DFT results

tetragonal In2BP3 [I-4m2, No. 119]
functional: DFT (r2SCAN)
calculated energy band gap: 0.56 eV

Sc4Ru2GaSn [R-3m], Pb substituting for Sn, 1 in 4
functional: HSE12s
D(E) averaged from about 0.4 eV below to about 0.4 eV above E_F: 0.408 states/eV per atom

Pb5S3Te2 [R-3m]
functional: MACE-MPA-0 (machine-learned potential)
VRH shear modulus G: 21.92 GPa
Hill-averaged Young's modulus: 56.25 GPa
elastic constant C11: 71.27 GPa
elastic constant C12: 25.49 GPa
elastic constant C13: 34.00 GPa
elastic constant C33: 59.83 GPa

(100)-oriented tetragonal Os2CeSi2 surface [I4/mmm, No. 139], film thickness 6.2 Å
functional: PBEsol+SOC
D(E) averaged from about 0.2 eV below to about 0.2 eV above E_F: 2.324 states/eV per atom